Q: What does DFT (LDA) give for GeSi₂O₆ (space group C222, #21) (uniaxial strain ε = +1% along [001])?
A: The calculated band gap is 4.54 eV.

Q: What does DFT-PBEsol give for a sheet of InGaTe2 (remark: doubtful)?
A: The ionization potential (IP) is 5.37 eV.

Task: estimate the TPSS result for Mn₂BiCl (space group P4mm, #99).
Answer: net spin moment 0.00 Bohr magnetons per atom

Task: estimate the DFT-PBEsol result for hcp Ag (+1.5% equibiaxial strain in (112̄0)).
Answer: electronic DOS in a window of about ±0.2 eV centered on the Fermi energy 0.290 states/eV per atom, mean Fermi velocity ⟨v_F⟩ 12.98 10⁵ m/s and mean in-plane normal stress in the tension-positive convention 2.131 GPa